First-principles data

HISS run on H-decorated In vacancy near the interface of amorphous HfO2 on amorphous In2O3, 0.8 Å into the a-In2O3 from interface 1 (remark: one site in one model; includes a wider rearrangement of the stack; involves a charge at which the stack's own anions bond to each other; the same calculation in HSE06 missed its lab check) finished: transition level above valence band of amorphous In2O3 (+3/+2) = 1.31 eV